First-principles data

crystal, case, functional, remark, "Fermi level, counted upwards from the conduction band minimum, at which the ion takes two electrons and parts into a neutral O vacancy and a distant ion (charge +1) [eV]"
single F-for-O substitution in a low-density model of amorphous InGaZnO4 at 4.75 g/cm³, "at an O site originally bonded to Ga at 1.82 Å, In at 2.06 Å, In at 2.11 Å", DFT-r2SCAN, a learned potential made the glass; not checked against measurements; one site in one model, 0.36
F on O's site in amorphous In-Ga-Zn oxide (In:Ga:Zn = 5:1:6), "at an O site originally bonded to Ga at 1.90 Å, Zn at 1.97 Å, In at 2.11 Å, Zn at 2.12 Å", DD-PBE0, a learned potential made the glass; not checked against measurements; one site in one model, 0.50
Cl on O's site in amorphous Ga-Zn oxide (Ga:Zn = 2:1), "at an O site originally bonded to Ga at 1.84 Å, Ga at 1.88 Å, Zn at 1.96 Å", HSE06 (relaxed in HSE06), a learned potential made the glass; not checked against measurements; one site in one model, 0.04
one Cl atom replacing one O atom in a-Ga2O3, "at an O site originally bonded to Ga at 1.79 Å, Ga at 1.86 Å, Ga at 1.98 Å", HSE06 (relaxed in HSE06), a learned potential made the glass; not checked against measurements; one site in one model, -0.46
one F atom replacing one O atom in amorphous In-Ga-Zn oxide (In:Ga:Zn atomic ratio 1:4:1), "at an O site originally bonded to Ga at 1.83 Å, Ga at 1.87 Å, In at 2.25 Å", DFT-HSE06, a learned potential made the glass; not checked against measurements; one site in one model, 0.15
"F-doped amorphous Ga-Zn-O (one F_O, Ga:Zn = 1:2)", "at an O site originally bonded to Ga at 1.77 Å, Zn at 1.90 Å, Zn at 1.96 Å", HSE06 (relaxed in HSE06), a learned potential made the glass; not checked against measurements; one site in one model, -0.09
one Cl atom replacing one O atom in amorphous In-Ga-Zn oxide (In:Ga:Zn atomic ratio 1:3:6), "at an O site originally bonded to Ga at 1.83 Å, Zn at 2.04 Å, In at 2.13 Å", DD-PBE0, a learned potential made the glass; not checked against measurements; one site in one model, 0.18